DFT results

When Ca₃Ga₄O₉ (calcium gallium oxide) (space group Cmm2) is calculated with r2SCAN+rVV10, the shear modulus is 44 GPa and the E-modulus is 116 GPa.

We ran r2SCAN, from the Fermi surface on WOsB₂ (tungsten osmium boride) (space group Amm2) and found that its mean plasma energy ħω_p is 6.35 eV.

When Mg₄Te₃S(11-20) (space group R3m) is calculated with r2SCAN+rVV10, the surface energy per unit area is 0.43 J/m².

When the Y-Ag-Pb compound YAgPb (space group P-62m) is calculated with DFT (r2SCAN), the bulk modulus B0 is 73 GPa.

We ran r2SCAN+U on MgNi₂F₆ (magnesium nickel fluoride) (space group P-31m) and found that its shear modulus is 51 GPa and its E-modulus is 131 GPa.

When Pd2Zn (space group Pnma) (spin-orbit: if heavy) is calculated with DFT (r2SCAN), the 300 K resistivity of 8-nm-wide square nanowires from r2SCAN, corrected for spin-orbit interaction where applicable is 12.5 micro-ohm cm.

When La4Cu3O4S4 (space group I-42m) is calculated with DFT (r2SCAN), the mean atomic volume is 17.8 Å³/atom.

We ran PBEsol, with the gap widened to HSE06's on Lu₂CdS₄ thiospinel and found that its electronic part of the relative permittivity after widening the bandgap to that of HSE06 is 5.5 and its total (electronic + ionic) dielectric constant with the gap shifted to that of HSE06 is 13.8.

When Mg₄Mo₂O₉ (magnesium molybdenum oxide) (space group C2/c) is calculated with r2SCAN+U, the shear modulus is 72 GPa and the E-modulus is 188 GPa.

We ran r2SCAN+rVV10 on Ba2In3Bi4 (space group Cmce) and found that its net spin moment is 0.00 μB/atom.

When MgGa₂SnN₄ (magnesium gallium tin nitride) (space group I-42m) is calculated with r2SCAN+rVV10, the shear modulus is 83 GPa and the E-modulus is 214 GPa.

We ran DFT (r2SCAN) on Ag₂MgSiSe₃S (space group Pc) and found that its bulk modulus B0 is 53 GPa.